Computed values

Q: What does HSE06+D3 give for (As₂)(As₄S₄) (#115)?
A: The net magnetic moment is 0.0 μB per atom.

Q: What does optB86b-vdW give for Pt₂IrSe₄ (#166)?
A: The net magnetic moment is 0.0 μB per atom.

Q: What does r²SCAN give for AgGeSbSe₃ (#144)?
A: The net magnetic moment is 0.0 μB per atom.

Task: estimate the r²SCAN result for VMnCo4GaSi (I41md).
Answer: net magnetic moment 0.9 μB per atom

Q: What does r²SCAN give for Sr₂CaSn₆N₆ (#148)?
A: The net magnetic moment is 0.0 μB per atom.

Q: What does r2SCAN+rVV10 give for Al₂BiSb (#122)?
A: The net magnetic moment is 0.0 μB per atom.

Q: What does r²SCAN give for Mg₂InB₂ (#194)?
A: The net magnetic moment is 0.0 μB per atom.

Task: estimate the r²SCAN result for RhAlSi₆ (#148).
Answer: net magnetic moment 0.0 μB per atom

Q: What does r²SCAN give for HfTi₂TaN₄ (#164)?
A: The net magnetic moment is 0.0 μB per atom.

Q: What does HSE06 give for LiMg₂Be₈AlN₈ (#12)?
A: The net magnetic moment is 0.0 μB per atom.

Task: estimate the r²SCAN result for KBe₂AlO₄ (#164).
Answer: net magnetic moment 0.0 μB per atom

Task: estimate the r2SCAN+rVV10 result for BiMg₂InTe₂ (#156).
Answer: net magnetic moment 0.0 μB per atom

Task: estimate the r2SCAN+U result for Na₂Fe₄CrV₅O₁₆ (#20).
Answer: net magnetic moment 0.2 μB per atom

Task: estimate the r²SCAN result for CuBS₂ (#9).
Answer: net magnetic moment 0.0 μB per atom

Task: estimate the HSE06 result for CuGa₂AsS₂ (#119).
Answer: net magnetic moment 0.0 μB per atom

Q: What does r²SCAN give for Cs₂Rb₂Ag₂In₅GaTe₁₂ (#15)?
A: The net magnetic moment is 0.0 μB per atom.

Q: What does HSE06 give for ZnBe₃Se₄ (#25)?
A: The net magnetic moment is 0.0 μB per atom.

Task: estimate the r²SCAN result for YNbCo₂Sb₂ (#115).
Answer: net magnetic moment 0.0 μB per atom

Task: estimate the HSEsol result for CdSiP2 (Pca21).
Answer: net magnetic moment 0.0 μB per atom

Task: estimate the optB86b-vdW result for 1T-titanium diselenide (#164).
Answer: net magnetic moment 0.0 μB per atom

Q: What does r2SCAN+D4 give for silicon diiodide (SiI₂) (#166)?
A: The net magnetic moment is 0.0 μB per atom.

Q: What does r2SCAN+rVV10 give for LiCu₂Bi₈Sb (#164)?
A: The net magnetic moment is 0.0 μB per atom.

Task: estimate the r²SCAN result for SiB₄O₈ (#82).
Answer: net magnetic moment 0.0 μB per atom

Q: What does r²SCAN give for Ti₅B₆ (#65)?
A: The net magnetic moment is 0.0 μB per atom.